Calculations on the GaAs–In0.5Ga0.5As0.125P0.875 heterointerface, (001) orientation, at the in-plane lattice constant of GaAs with HSE06 + spin-orbit coupling yield a barrier height for electrons going from GaAs to In0.5Ga0.5As0.125P0.875 of 0.118 eV, a barrier height for holes going from GaAs to In0.5Ga0.5As0.125P0.875 of 0.361 eV, a theoretical Eg(GaAs) of 1.304 eV and a theoretical Eg(In0.5Ga0.5As0.125P0.875) of 1.783 eV.
Calculations on Cr on β-Ga2O3(001) with r2SCAN yield an interface energy E_int of 2.14 J/m2.
Calculations on the Pb0.5Sr0.5HfO3–SrZrO3 heterointerface, (001) orientation, at the in-plane lattice constant of SrZrO3 with a dielectric-dependent hybrid + spin-orbit coupling (remark: this method failed a lab check: barrier for electrons) yield a barrier height for electrons going from Pb0.5Sr0.5HfO3 to SrZrO3 of 0.431 eV.
With r2SCAN+rVV10, we obtain for Ga2O3(100) [C2/m] covered by HfSiO4(110) [I41/amd] an ideal work of separation (W_sep) of 0.67 J/m2, a minimum atom–atom distance between film and substrate of 2.01 Å and an interface dipole (ID) of -0.14 eV.
Calculations on the ZnO(10-10) [P63mc]/BeO(0001)A [P63mc] heterojunction with r2SCAN+rVV10 with HSE06 band edges yield a barrier height for holes going from ZnO to BeO of 0.93 eV and a barrier height for electrons going from BeO to ZnO of -6.14 eV.
Calculations on Nb(111) [Im-3m] covered by Al2O3(0001) [R-3c] with r2SCAN+rVV10 (remark: an idealized interface; this method failed its lab check) yield a frozen-ion inverse interfacial capacitance of -0.5 m²/F and a ΔEOT (frozen ions) of -0.2 Å.
Calculations on single-layer h-BN supported on Zn(0001) with r2SCAN+rVV10 with HSE06 band edges yield a Schottky barrier to the conduction band of 2.778 eV and a Schottky barrier to the valence band of 2.843 eV.
With r2SCAN+rVV10, we obtain for SrZnO2(001) [Pnma] covered by In(101) [I4/mmm] (remark: this method failed a lab check: work of separation) an ideal work of separation (W_sep) of 1.11 J/m2.
With r2SCAN+rVV10 with HSE06 band edges, we obtain for the interface between Al(001) and LiF(001) a Schottky barrier to the conduction band of 5.12 eV.
Calculations on the SrCaSi(001) [Pnma]/Nb2O5(100) [C2/c] heterojunction with r2SCAN+rVV10 with HSE06 band edges yield a barrier height for holes going from SrCaSi to Nb2O5 of 3.56 eV and a barrier height for electrons going from Nb2O5 to SrCaSi of 0.29 eV.
With r2SCAN with HSE06 band edges, we obtain for 4H-SiC(000-1) covered by Ni4B3 (remark: this method failed its lab check) a Schottky barrier to the conduction band of 1.09 eV and a Schottky barrier to the valence band of 2.04 eV.
With r2SCAN+rVV10, we obtain for InP(111)B [F-43m] covered by AlAs(111)A [F-43m], fit 3 an ideal work of adhesion of 2.61 J/m2, a d_min across the interface of 2.36 Å and an interfacial dipole step Δ_dip of -0.44 eV.
With r2SCAN+rVV10, we obtain for the interface between Cd(0001) and β-silicon nitride-structured Si3N4(10−10) (remark: this method failed its lab check) a separation work of 1.39 J/m2, a metal–substrate work of adhesion Wa (not exceeding 2σ_metal) of 0.92 J/m2 and a Young contact angle θY of 0 degrees.
Calculations on As2Se3(010) [P21/c] covered by CoSn2(101) [I4/mcm] with r2SCAN+rVV10 yield a minimum atom–atom distance between film and substrate of 2.34 Å and an interface dipole (ID) of -0.21 eV.
Calculations on the interface between CuAu(101) and 4H-structured SiC(10−10) with r2SCAN+rVV10 with HSE06 band edges yield a Schottky barrier to the conduction band of 1.81 eV.
With r2SCAN+rVV10 with HSE06 band edges, we obtain for Na(110) on SiC(11−20) (4H structure) a Schottky barrier to the conduction band of 1.43 eV.